DFT results

According to TASK, a Ge vacancy near the interface of GeO2 on Ge(001) (5.1 Å into the Ge from interface 1, at a site bonded to 4 Ge) (remark: one site in one model; shallow levels aren't counted) has an equilibrium trap charge state with EF at Ev of Ge of 0.00 e and a charge state of lowest formation energy at the Ge conduction band minimum of -2 e.